Relaxed structures from a DFT study of Cu on Ga's site at the Ga core of the 30° Shockley partial in GaSb (F-43m)

They can include metastable forms and reference structures, such as a clean host or a free molecule. Learned potentials proposed many of the starting structures, and made any amorphous part.

The defect in the dipole's cell (CuGa287Sb288, charge -2), relaxed in r2SCAN:
576
Lattice="23.1983 -21.2788 1.0439 21.9976 21.2788 -0.9209 0 0 17.3492" pbc="T T T"
Sb 13.517 10.19 -0.391
Ga 16.044 11.071 -0.25
Ga 31.081 11.06 -0.311
Sb 18.607 6.642 -0.197
Sb 26.136 6.621 -0.162
Ga 21.12 7.517 -0.162
Ga 28.634 7.497 -0.219
Sb 21.088 10.171 -0.176
Sb 28.597 10.151 -0.225
Ga 23.595 11.049 -0.17
Sb 16.068 13.732 -0.227
Ga 26.092 14.588 -0.164
Sb 23.714 3.085 -0.077
Ga 18.675 3.989 -0.125
Ga 26.21 3.967 -0.103
Sb 23.592 13.705 -0.133
Ga 18.59 14.618 -0.145
Sb 26.118 17.244 -0.086
Sb 18.647 17.271 -0.071
Ga 21.17 18.159 -0.028
Sb 14.02 -0.479 0.15
Ga 23.833 0.431 0.053
Ga 16.462 0.454 0.058
Ga 14.037 -3.142 0.305
Ga 29.069 -3.097 0.261
Sb 31.691 -7.501 0.431
Sb 34.24 -3.869 0.424
Ga 11.611 -6.828 0.503
Ga 34.209 -6.547 0.527
Sb 11.628 -4.213 0.509
Sb 9.081 -7.585 0.642
Ga 6.606 -3.131 0.773
Ga 36.778 -2.946 0.927
Sb 6.65 -0.452 0.934
Ga 4.211 0.478 1.045
Sb 44.594 -0.456 1.181
Ga 42.098 0.416 1.168
Sb 36.929 -0.305 1.285
Sb 4.562 3.122 1.304
Ga 7.115 3.99 1.374
Sb 7.177 6.652 1.477
Ga 37.355 4.049 1.565
Sb 37.353 6.689 1.665
Ga 9.713 7.507 1.69
Ga 12.257 11.113 1.75
Sb 12.36 3.049 1.83
Sb 34.866 3.193 1.836
Ga 32.375 7.552 1.797
Sb 32.346 10.195 1.828
Ga 14.867 3.983 1.948
Sb 14.812 6.642 1.861
Sb 29.897 6.627 1.939
Sb 17.312 10.183 1.932
Sb 10.369 -0.672 2.005
Ga 29.963 3.969 2.007
Sb 22.378 6.626 2.016
Ga 17.332 7.525 1.956
Ga 24.882 7.503 2.007
Sb 24.846 10.157 1.995
Ga 27.346 11.034 1.952
Ga 19.829 11.061 1.99
Sb 19.839 13.717 2.025
Sb 27.333 13.687 1.985
Ga 22.35 14.6 2.048
Sb 32.526 -0.431 2.145
Sb 19.945 3.094 2.067
Sb 27.472 3.086 2.068
Ga 22.449 3.973 2.079
Sb 22.399 17.256 2.132
Ga 24.905 18.151 2.112
Sb 25.135 -0.454 2.212
Ga 20.098 0.445 2.242
Ga 27.631 0.431 2.17
Ga 22.741 -17.277 2.346
Sb 17.611 -0.447 2.288
Ga 12.736 0.441 2.262
Sb 20.249 -18.184 2.362
Sb 22.827 -14.618 2.428
Ga 25.333 -13.73 2.44
Ga 22.828 -6.64 2.44
Sb 22.77 -3.985 2.37
Ga 17.753 -3.101 2.395
Ga 25.273 -3.106 2.373
Ga 17.843 -13.711 2.493
Sb 17.852 -11.059 2.525
Sb 25.365 -11.07 2.472
Ga 20.348 -10.176 2.474
Ga 27.878 -10.187 2.518
Sb 20.327 -7.522 2.457
Sb 27.875 -7.528 2.491
Ga 15.314 -6.662 2.537
Sb 15.273 -4.006 2.483
Sb 30.354 -3.978 2.474
Ga 32.866 -3.05 2.514
Ga 30.391 -6.637 2.572
Ga 10.337 -3.262 2.615
Sb 32.942 -11.092 2.682
Ga 12.853 -10.223 2.664
Sb 12.835 -7.579 2.696
Sb 35.481 -7.489 2.732
Ga 34.857 0.65 2.654
Ga 7.827 -6.715 2.827
Sb 7.842 -4.071 2.887
Ga 38.017 -6.63 2.977
Sb 38.065 -3.975 3.049
Ga 8.111 0.454 2.993
Ga 40.611 -3.104 3.157
Sb 3.052 -0.459 3.221
Ga 0.575 0.449 3.279
Sb 40.868 -0.449 3.362
Ga 38.368 0.368 3.435
Sb 8.43 3.07 3.528
Sb 38.529 3.073 3.715
Ga 36.118 7.558 3.847
Ga 10.996 3.889 3.921
Sb 10.994 6.58 3.892
Sb 13.518 10.188 3.947
Ga 33.65 4.157 3.976
Sb 33.598 6.769 3.982
Ga 13.515 7.51 4.003
Ga 31.099 11.05 4.021
Sb 18.601 6.633 4.141
Ga 28.644 7.511 4.112
Sb 28.603 10.163 4.11
Ga 16.043 11.071 4.09
Sb 16.06 13.734 4.118
Sb 16.152 3.095 4.161
Sb 31.223 3.087 4.162
Ga 18.669 3.978 4.216
Ga 26.213 3.967 4.231
Sb 26.147 6.622 4.172
Ga 21.114 7.512 4.177
Sb 21.089 10.168 4.159
Ga 23.598 11.05 4.167
Sb 23.605 13.707 4.202
Ga 18.584 14.609 4.197
Ga 26.109 14.594 4.172
Sb 26.157 17.254 4.248
Ga 31.283 0.404 4.321
Sb 23.718 3.087 4.257
Sb 18.635 17.265 4.288
Ga 21.154 18.155 4.316
Sb 28.808 -0.456 4.398
Sb 21.395 -0.448 4.396
Ga 16.294 0.45 4.427
Ga 23.883 0.436 4.373
Sb 23.992 -18.163 4.506
Ga 26.51 -17.265 4.525
Ga 21.509 -3.101 4.529
Sb 13.793 -0.474 4.544
Ga 19.013 -17.295 4.555
Sb 19.078 -14.629 4.64
Sb 26.59 -14.607 4.613
Ga 21.572 -13.733 4.605
Sb 21.595 -11.072 4.639
Ga 24.099 -10.187 4.637
Sb 24.085 -7.529 4.618
Ga 26.596 -6.651 4.645
Ga 19.075 -6.643 4.627
Sb 19.017 -3.99 4.562
Sb 26.543 -3.996 4.566
Ga 14.009 -3.124 4.646
Ga 29.051 -3.101 4.606
Ga 29.113 -13.724 4.679
Sb 29.154 -11.059 4.701
Ga 16.605 -10.182 4.703
Sb 16.582 -7.532 4.693
Sb 14.119 -11.085 4.801
Ga 31.68 -10.173 4.823
Sb 31.699 -7.498 4.766
Ga 11.548 -6.652 4.849
Sb 34.25 -3.871 4.759
Ga 34.222 -6.553 4.862
Sb 11.523 -3.98 4.862
Sb 9.074 -7.579 4.978
Ga 6.668 -3.144 5.104
Ga 36.829 -3.066 5.229
Sb 6.92 -0.477 5.211
Ga 34.899 0.693 5.162
Ga 4.418 0.45 5.336
Sb 44.498 -0.455 5.545
Ga 42.007 0.438 5.607
Sb 4.591 3.11 5.631
Sb 37.194 -0.456 5.679
Ga 7.131 3.982 5.693
Sb 7.189 6.647 5.802
Ga 37.358 4.045 5.906
Sb 37.363 6.687 5.993
Ga 9.72 7.505 6.02
Sb 34.882 3.192 6.078
Ga 12.256 11.109 6.087
Sb 12.321 3.03 6.187
Sb 14.8 6.625 6.204
Ga 32.362 7.569 6.182
Sb 32.342 10.207 6.188
Ga 14.847 3.958 6.293
Ga 29.951 3.976 6.307
Sb 29.887 6.634 6.279
Ga 17.323 7.512 6.294
Ga 24.885 7.501 6.34
Sb 17.311 10.171 6.267
Sb 24.845 10.154 6.331
Ga 27.345 11.029 6.291
Ga 19.829 11.053 6.325
Sb 27.328 13.68 6.329
Sb 32.752 -0.378 6.425
Sb 19.951 3.095 6.403
Sb 27.463 3.086 6.409
Ga 22.454 3.972 6.415
Sb 22.382 6.625 6.35
Sb 19.844 13.71 6.358
Ga 22.355 14.598 6.378
Ga 24.916 18.157 6.435
Ga 20.126 0.445 6.539
Sb 22.409 17.255 6.459
Sb 17.645 -0.451 6.559
Sb 25.094 -0.458 6.579
Ga 27.574 0.431 6.555
Sb 20.239 -18.173 6.72
Ga 22.745 -17.275 6.689
Sb 22.764 -3.99 6.713
Ga 17.756 -3.104 6.72
Ga 25.266 -3.11 6.714
Sb 22.82 -14.615 6.768
Ga 17.855 -13.717 6.824
Ga 25.328 -13.722 6.78
Sb 25.365 -11.062 6.809
Ga 20.348 -10.181 6.814
Sb 20.323 -7.525 6.801
Sb 27.885 -7.517 6.828
Ga 22.824 -6.644 6.781
Sb 15.276 -4.01 6.803
Sb 30.378 -3.957 6.805
Ga 32.898 -3.015 6.849
Ga 12.569 0.425 6.763
Sb 17.853 -11.064 6.862
Ga 27.882 -10.179 6.858
Ga 15.32 -6.664 6.864
Ga 30.406 -6.621 6.905
Sb 32.943 -11.094 7.019
Ga 12.852 -10.225 6.967
Sb 12.838 -7.583 6.962
Sb 35.473 -7.493 7.077
Ga 10.307 -3.257 7.141
Ga 7.822 -6.728 7.172
Ga 38.006 -6.639 7.331
Sb 7.819 -4.087 7.261
Sb 38.042 -3.98 7.429
Ga 40.588 -3.109 7.515
Sb 3.102 -0.451 7.476
Ga 7.941 0.48 7.498
Ga 0.619 0.451 7.558
Sb 10.293 -0.665 7.752
Sb 40.763 -0.447 7.79
Ga 38.268 0.474 7.939
Sb 8.392 3.093 7.886
Sb 38.508 3.136 8.089
Sb 10.984 6.586 8.234
Ga 36.117 7.553 8.185
Ga 10.975 3.9 8.271
Ga 33.658 4.002 8.299
Sb 33.629 6.662 8.307
Ga 13.509 7.51 8.341
Sb 13.517 10.186 8.285
Ga 16.046 11.061 8.424
Ga 31.08 11.061 8.365
Sb 16.171 3.092 8.496
Sb 31.186 3.115 8.488
Ga 18.675 3.988 8.55
Sb 18.608 6.641 8.478
Sb 26.135 6.621 8.513
Ga 21.121 7.514 8.512
Ga 28.633 7.498 8.456
Sb 21.089 10.168 8.497
Sb 28.596 10.151 8.45
Ga 23.597 11.047 8.504
Sb 16.07 13.721 8.454
Sb 23.594 13.703 8.541
Ga 18.594 14.604 8.529
Ga 26.094 14.587 8.51
Ga 31.41 0.468 8.565
Sb 23.713 3.084 8.599
Ga 26.21 3.967 8.573
Sb 26.12 17.243 8.589
Sb 18.653 17.259 8.62
Ga 21.175 18.155 8.648
Sb 21.34 -0.45 8.749
Sb 28.912 -0.447 8.693
Ga 23.831 0.431 8.73
Ga 16.463 0.454 8.733
Sb 24.004 -18.165 8.839
Sb 14.02 -0.478 8.824
Ga 19.016 -17.283 8.918
Ga 26.522 -17.268 8.851
Sb 26.595 -14.609 8.941
Ga 21.573 -13.732 8.949
Sb 19.001 -3.988 8.902
Sb 26.552 -3.987 8.9
Ga 21.495 -3.102 8.868
Ga 29.065 -3.098 8.936
Sb 19.074 -14.62 8.987
Ga 29.12 -13.735 9.009
Sb 21.598 -11.072 8.978
Sb 29.155 -11.068 9.036
Ga 16.594 -10.192 9.041
Ga 24.103 -10.184 8.976
Sb 16.565 -7.537 9.033
Sb 24.093 -7.526 8.955
Ga 19.059 -6.644 8.967
Ga 26.604 -6.644 8.98
Ga 14.036 -3.141 8.98
Sb 14.096 -11.072 9.136
Sb 31.691 -7.501 9.106
Sb 34.229 -3.875 9.106
Ga 31.678 -10.177 9.159
Ga 11.61 -6.825 9.178
Ga 34.212 -6.558 9.208
Sb 11.628 -4.212 9.185
Sb 9.08 -7.584 9.317
Ga 6.608 -3.131 9.447
Ga 36.782 -3.033 9.601
Sb 6.651 -0.452 9.606
Ga 4.212 0.478 9.718
Sb 44.591 -0.458 9.855
Ga 42.106 0.433 9.929
Sb 4.562 3.12 9.98
Ga 7.116 3.989 10.049
Sb 36.939 -0.395 10.076
Sb 7.176 6.651 10.152
Ga 37.333 4.036 10.319
Sb 37.355 6.681 10.34
Ga 9.713 7.505 10.364
Ga 12.256 11.107 10.426
Sb 12.36 3.049 10.506
Sb 34.84 3.212 10.502
Sb 14.812 6.641 10.537
Ga 32.371 7.555 10.48
Sb 32.345 10.197 10.504
Ga 14.867 3.982 10.623
Sb 29.894 6.629 10.615
Ga 17.331 7.525 10.631
Sb 17.312 10.182 10.61
Ga 27.345 11.035 10.627
Sb 10.369 -0.671 10.68
Sb 19.945 3.094 10.743
Sb 27.472 3.085 10.744
Ga 29.962 3.971 10.686
Sb 22.378 6.626 10.691
Ga 24.882 7.503 10.683
Sb 24.845 10.157 10.67
Ga 19.83 11.057 10.662
Sb 19.84 13.712 10.701
Sb 27.333 13.687 10.66
Ga 22.35 14.599 10.721
Sb 32.527 -0.44 10.813
Ga 22.449 3.973 10.754
Sb 22.399 17.254 10.81
Ga 24.904 18.151 10.786
Sb 25.135 -0.454 10.889
Ga 12.736 0.442 10.937
Ga 20.098 0.445 10.918
Ga 27.63 0.43 10.85
Ga 22.755 -17.277 11.026
Sb 22.769 -3.988 11.044
Ga 25.272 -3.107 11.049
Sb 17.61 -0.447 10.964
Sb 20.255 -18.176 11.065
Sb 22.825 -14.618 11.107
Ga 25.334 -13.731 11.116
Sb 25.363 -11.071 11.147
Ga 20.347 -10.182 11.15
Sb 20.326 -7.526 11.131
Ga 22.827 -6.643 11.114
Sb 30.351 -3.979 11.148
Ga 17.753 -3.101 11.07
Ga 17.848 -13.722 11.177
Sb 17.851 -11.067 11.199
Ga 27.878 -10.188 11.193
Sb 27.874 -7.529 11.166
Ga 15.314 -6.661 11.211
Ga 30.39 -6.638 11.248
Sb 15.272 -4.006 11.157
Ga 32.865 -3.059 11.209
Ga 12.853 -10.223 11.338
Ga 10.336 -3.26 11.291
Ga 34.824 0.698 11.348
Sb 32.941 -11.094 11.358
Sb 12.835 -7.579 11.369
Sb 35.478 -7.496 11.413
Ga 7.827 -6.715 11.503
Sb 7.842 -4.071 11.562
Ga 38.014 -6.642 11.655
Sb 38.06 -3.99 11.748
Ga 8.111 0.454 11.667
Ga 40.61 -3.114 11.845
Sb 3.051 -0.459 11.891
Ga 0.573 0.449 11.963
Sb 40.88 -0.464 12.088
Ga 38.381 0.342 12.228
Sb 8.43 3.07 12.203
Sb 38.529 3.057 12.437
Ga 36.12 7.554 12.53
Ga 10.995 3.889 12.596
Sb 10.994 6.58 12.567
Sb 13.517 10.187 12.624
Ga 33.654 4.153 12.678
Sb 33.599 6.765 12.659
Ga 13.514 7.51 12.678
Ga 31.099 11.049 12.699
Sb 16.152 3.095 12.836
Sb 31.224 3.087 12.839
Sb 18.6 6.634 12.817
Sb 26.147 6.623 12.848
Ga 28.644 7.511 12.79
Sb 21.088 10.169 12.835
Sb 28.602 10.164 12.786
Ga 16.04 11.077 12.766
Ga 23.596 11.051 12.842
Sb 16.055 13.739 12.803
Ga 26.107 14.594 12.847
Sb 23.719 3.088 12.933
Ga 18.668 3.979 12.891
Ga 26.214 3.967 12.908
Ga 21.114 7.513 12.852
Sb 23.603 13.708 12.877
Ga 18.582 14.608 12.87
Sb 26.156 17.254 12.924
Ga 23.883 0.436 13.049
Ga 31.298 0.404 12.999
Sb 18.629 17.257 12.976
Ga 21.146 18.155 12.991
Sb 28.819 -0.456 13.072
Sb 21.395 -0.448 13.072
Ga 16.294 0.45 13.102
Sb 23.989 -18.164 13.191
Ga 26.508 -17.266 13.201
Sb 19.018 -3.99 13.236
Sb 26.543 -3.996 13.24
Ga 21.509 -3.101 13.204
Sb 13.793 -0.473 13.219
Ga 19.01 -17.302 13.266
Sb 19.076 -14.633 13.328
Sb 26.589 -14.608 13.289
Ga 21.571 -13.735 13.287
Sb 21.594 -11.074 13.315
Ga 24.098 -10.187 13.312
Sb 24.085 -7.53 13.293
Ga 26.596 -6.651 13.32
Ga 19.075 -6.644 13.301
Ga 14.009 -3.124 13.321
Ga 29.052 -3.102 13.283
Ga 29.111 -13.726 13.354
Sb 29.152 -11.062 13.376
Ga 16.605 -10.183 13.377
Sb 16.582 -7.533 13.365
Sb 31.696 -7.502 13.442
Sb 34.251 -3.879 13.434
Sb 14.12 -11.088 13.471
Ga 31.677 -10.176 13.498
Ga 11.548 -6.652 13.524
Ga 34.215 -6.556 13.541
Sb 11.523 -3.98 13.537
Sb 9.074 -7.579 13.654
Ga 6.666 -3.143 13.779
Ga 36.814 -3.005 13.9
Sb 6.918 -0.476 13.884
Ga 34.977 0.66 13.855
Ga 4.415 0.45 14.01
Sb 44.503 -0.457 14.223
Sb 4.59 3.109 14.306
Ga 42.009 0.412 14.364
Ga 7.13 3.982 14.367
Sb 37.248 -0.456 14.476
Sb 7.188 6.646 14.477
Ga 37.392 4.043 14.662
Sb 37.363 6.687 14.672
Ga 9.719 7.506 14.695
Sb 34.908 3.174 14.754
Ga 12.255 11.116 14.762
Sb 12.321 3.03 14.862
Sb 14.799 6.626 14.879
Ga 32.368 7.562 14.864
Sb 17.308 10.176 14.942
Sb 32.345 10.202 14.863
Ga 14.847 3.959 14.968
Ga 29.954 3.975 14.986
Sb 22.381 6.627 15.026
Sb 29.89 6.633 14.954
Ga 17.322 7.516 14.968
Ga 24.884 7.502 15.015
Sb 24.844 10.156 15.006
Ga 27.344 11.03 14.967
Ga 19.827 11.057 15.001
Sb 19.84 13.713 15.035
Sb 27.327 13.681 15.004
Sb 32.777 -0.375 15.093
Sb 19.951 3.095 15.078
Sb 27.466 3.085 15.084
Ga 22.453 3.973 15.09
Ga 22.351 14.6 15.053
Sb 22.405 17.256 15.134
Ga 24.911 18.157 15.11
Sb 17.645 -0.452 15.234
Ga 20.125 0.445 15.213
Ga 27.582 0.43 15.229
Sb 25.1 -0.457 15.253
Sb 20.23 -18.183 15.427
Ga 22.727 -17.275 15.37
Sb 22.82 -14.615 15.448
Sb 22.766 -3.988 15.387
Ga 17.756 -3.105 15.394
Ga 25.268 -3.109 15.389
Ga 12.568 0.425 15.438
Ga 17.85 -13.71 15.51
Ga 25.326 -13.721 15.456
Sb 17.854 -11.058 15.537
Sb 25.365 -11.062 15.485
Ga 20.349 -10.177 15.49
Ga 27.881 -10.178 15.532
Sb 20.325 -7.522 15.475
Sb 27.885 -7.517 15.502
Ga 15.321 -6.665 15.537
Ga 22.825 -6.642 15.456
Sb 15.276 -4.01 15.477
Sb 30.379 -3.956 15.479
Ga 32.899 -3.014 15.523
Ga 12.853 -10.226 15.639
Sb 12.839 -7.585 15.634
Ga 30.405 -6.62 15.58
Sb 32.943 -11.094 15.694
Sb 35.476 -7.488 15.751
Ga 7.821 -6.727 15.847
Ga 10.306 -3.258 15.816
Sb 7.818 -4.086 15.935
Ga 38.002 -6.597 16.008
Sb 38.04 -3.945 16.103
Ga 40.592 -3.041 16.184
Sb 3.107 -0.452 16.152
Ga 0.625 0.446 16.235
Ga 7.938 0.48 16.174
Sb 10.291 -0.665 16.427
Sb 40.63 -0.396 16.46
Cu 38.266 0.495 16.621
Sb 8.391 3.093 16.56
Sb 38.519 3.013 16.776
Ga 10.974 3.901 16.946
Sb 10.984 6.587 16.908
Ga 36.119 7.56 16.86
Ga 33.677 3.976 16.979
Sb 33.638 6.644 16.982
Ga 13.508 7.514 17.016
Ga 31.423 0.467 17.233
Sb 16.171 3.092 17.171
Sb 31.195 3.114 17.163
Sb 21.341 -0.449 17.422
Sb 28.922 -0.447 17.366
Sb 24.001 -18.166 17.513
Ga 26.517 -17.269 17.525
Ga 21.496 -3.101 17.542
Ga 18.949 -17.266 17.598
Sb 26.594 -14.61 17.616
Ga 21.571 -13.721 17.624
Sb 24.096 -7.521 17.63
Ga 19.06 -6.642 17.641
Sb 19.002 -3.987 17.576
Sb 26.555 -3.984 17.575
Sb 19.08 -14.61 17.664
Ga 29.118 -13.736 17.684
Sb 21.603 -11.063 17.653
Sb 29.154 -11.069 17.711
Ga 16.593 -10.188 17.716
Ga 24.105 -10.178 17.651
Sb 16.566 -7.534 17.707
Ga 26.606 -6.641 17.655
Sb 14.095 -11.067 17.81
Ga 31.676 -10.176 17.833
